HSE06-D3(BJ)//r²SCAN+rVV10 run on a-SiO2 (4.1 OH/nm²), inhibitor layer of pyridine (bound by pyridine → pyridine*), simulation cell cross-section 1.45 nm² (remark: r2SCAN+rVV10 missed its lab check on layers' densities and losses; one patch of a glass that a learned potential made; the slab has a lower form; this layer may not form) finished: reaction energy per molecule for raising the grafting density from 0 to 0.7 nm⁻² = -1.28 eV, reaction energy per molecule for raising the grafting density from 0.7 to 1.4 nm⁻² = -0.94 eV
rev-vdW-DF2 run on bare Cu(100) surface, ordered monolayer of the carboxylic acid C3H6O2 (R-COOH → RCOO* + ½ H2, R = ethyl) (remark: not checked against measurements; a small difference, which magnifies errors) finished: reaction energy per additional molecule as coverage goes from 3.94 to 4.51 nm⁻² (negative if favourable) = -1.2 eV, reaction energy per additional molecule as coverage goes from 4.51 to 5.26 nm⁻² (negative if favourable) = -1.1 eV
r²SCAN+rVV10 on rev-vdW-DF2 geometries run on bare α-Al2O3(0001), ordered monolayer of the phosphonic acid C18H39O3P (R-PO(OH)2 → RPO3H* + H*, R = octadecyl, H* on a surface anion) (remark: not checked against measurements; a small difference, which magnifies errors; at one density or more, protons moved, so the layer isn't quite the equation's product; at one density or more, includes a rearrangement of the surface) finished: reaction energy per additional molecule as coverage goes from 2.56 to 3.41 nm⁻² (negative if favourable) = -3.0 eV, reaction energy per additional molecule as coverage goes from 3.41 to 5.11 nm⁻² (negative if favourable) = -4.9 eV
BEEF-vdW on rev-vdW-DF2 geometries run on bare W(110) surface, ordered monolayer of the phosphonic acid C10H6F17O3P (R-PO(OH)2 → RPO3H* + ½ H2, R = 1H,1H,2H,2H-perfluorodecyl) (remark: not checked against measurements; a small difference, which magnifies errors) finished: reaction energy per additional molecule as coverage goes from 2.36 to 2.83 nm⁻² (negative if favourable) = -2.5 eV, reaction energy per additional molecule as coverage goes from 2.83 to 3.54 nm⁻² (negative if favourable) = -4.4 eV